| formula | symmetry | method | remark | ΔEf [eV per atom] | measured |
|---|---|---|---|---|---|
| Al4AsSb2P | Pm | PET-OMat-S (machine-learned potential) | - | -0.29 | - |
| WTa2HfC4 | R3m | r²SCAN+rVV10 | doubtful: it includes the strain energy of another functional's geometry | -0.64 | - |
| ZrHfInC | P-6m2 | DFT (LDA) | doubtful: it includes the strain energy of another functional's geometry | -0.80 | - |
| Ta2YLaO8 | P2 | DFT-PBEsol | doubtful: it includes the strain energy of another functional's geometry | -3.28 | - |
| SnCs2I6 | Fm-3m | DFT (LDA) | - | -1.29 | - |
| Ni2InSb | Fm-3m | DFT-PBEsol | - | 0.01 | - |
| L10 CoPt | P4/mmm | LAK | - | -0.23 | - |
| CoGe | P6_3/mmc | DFT (LDA) | - | -0.27 | - |
| SnHfCd2O6 | P4/m | DFT-PBE | doubtful: it includes the strain energy of another functional's geometry | -1.86 | - |
| CoSe | P63/mmc | rSCAN | doubtful: it includes the strain energy of another functional's geometry | -0.07 | formation enthalpy = -14.6 kcal/mol (298 K) |
| VSiC2 | P3m1 | DFT-r2SCAN | - | -0.13 | - |
| Nb2Ta3C5 | Cm | MACE-MPA-0 (machine-learned potential) | - | -0.24 | - |
| LaBiGa2O6 | R3 | DFT-PBE | - | -2.07 | - |
| CsLaIrO4 | I4mm | BLYP | doubtful: it includes the strain energy of another functional's geometry | -1.73 | - |
| MgPbS2 | R-3m | PET-MAD-S 1.6 (machine-learned potential) | - | -1.16 | - |
| Al3ScN4 | P3m1 | DFT-r2SCAN | doubtful: it includes the strain energy of another functional's geometry | -1.60 | - |
| ZnMg4O5 | I4/mmm | DFT-PBE | - | -2.44 | - |
| NbHfSr2O6 | P4/mmm | DFT-PBE | - | -3.09 | - |
| Ni3CoSi4 | Pm | DFT-r2SCAN | - | -0.47 | - |
| NbTaP2 | Imm2 | DFT (LDA) | - | -1.07 | - |
| Si2P2O | I4/mmm | MACE-MPA-0 (machine-learned potential) | - | -0.73 | - |
| Ge2CO6 | C222 | r²SCAN+rVV10 | - | -1.38 | - |
| CuPt-ordered InGaAs2 | R3m | DFT-r2SCAN | - | -0.40 | - |
| ZrAl2SrO6 | P4/mmm | RPBE | doubtful: it includes the strain energy of another functional's geometry | -2.64 | - |